With r2SCAN + T-matrix and Boltzmann transport, we obtain for interstitial Al in MgO [Fm-3m] (charge +1, no free-carrier scattering, 1e20 defects/cm³) (remark: this method missed its lab check on dopants that give free carriers; the defect's scattering is probably a little low) a ⟨τph-def⁻¹⟩ at 2 THz (IFC perturbation only) of 11 ns⁻¹, a ⟨τph-def⁻¹⟩ at 3 THz (IFC perturbation only) of 99 ns⁻¹, a ⟨τph-def⁻¹⟩ at 4 THz (IFC perturbation only) of 370 ns⁻¹, a ⟨τph-def⁻¹⟩ at 6 THz (IFC perturbation only) of 320 ns⁻¹, a ⟨τph-def⁻¹⟩ at 8 THz (IFC perturbation only) of 310 ns⁻¹ and a ⟨τph-def⁻¹⟩ at 12 THz (IFC perturbation only) of 320 ns⁻¹. Calculations on Cr incorporated on the B sublattice in cubic BP (charge -1, no free-carrier scattering, 1e20 defects/cm³) with r2SCAN + T-matrix and Boltzmann transport (remark: this method missed its lab check on dopants that give free carriers) yield a ⟨τph-def⁻¹⟩ at 1.5 THz (IFC perturbation only) of 0.072 ns⁻¹, a ⟨τph-def⁻¹⟩ at 2 THz (IFC perturbation only) of 0.23 ns⁻¹, a ⟨τph-def⁻¹⟩ at 3 THz (IFC perturbation only) of 1.2 ns⁻¹, a ⟨τph-def⁻¹⟩ at 4 THz (IFC perturbation only) of 4.3 ns⁻¹, a ⟨τph-def⁻¹⟩ at 6 THz (IFC perturbation only) of 46 ns⁻¹ and a ⟨τph-def⁻¹⟩ at 8 THz (IFC perturbation only) of 160 ns⁻¹. Calculations on P incorporated on the O sublattice in m-HfO2 (threefold O site, charge -1, P relaxed off the site, no free-carrier scattering, 1e20 defects/cm³) with r2SCAN + T-matrix and Boltzmann transport (remark: this method missed its lab check on dopants that give free carriers; the defect's scattering is probably a little low; the host's anharmonic force constants fit less well than usual) yield a ⟨τph-def⁻¹⟩ at 1.5 THz (IFC perturbation only) of 5.6 ns⁻¹, a ⟨τph-def⁻¹⟩ at 2 THz (IFC perturbation only) of 33 ns⁻¹, a ⟨τph-def⁻¹⟩ at 3 THz (IFC perturbation only) of 79 ns⁻¹, a ⟨τph-def⁻¹⟩ at 4 THz (IFC perturbation only) of 80 ns⁻¹, a ⟨τph-def⁻¹⟩ at 6 THz (IFC perturbation only) of 130 ns⁻¹ and a ⟨τph-def⁻¹⟩ at 8 THz (IFC perturbation only) of 140 ns⁻¹. With PBEsol (partly with r2SCAN force constants) + T-matrix and Boltzmann transport, we obtain for Ti incorporated on the Al sublattice in AlSb (charge -1, 2 unpaired electrons, no free-carrier scattering, 1e20 defects/cm³) (remark: the same calculation in r2SCAN missed its lab check on dopants that give free carriers; the defect's scattering is probably a little low; leaves out scattering by the defect's spin or reorientation) a ⟨τph-def⁻¹⟩ at 0.5 THz (IFC perturbation only) of 0.15 ns⁻¹, a ⟨τph-def⁻¹⟩ at 1 THz (IFC perturbation only) of 4.7 ns⁻¹, a ⟨τph-def⁻¹⟩ at 1.5 THz (IFC perturbation only) of 88 ns⁻¹, a ⟨τph-def⁻¹⟩ at 2 THz (IFC perturbation only) of 56 ns⁻¹ and a ⟨τph-def⁻¹⟩ at 3 THz (IFC perturbation only) of 12 ns⁻¹.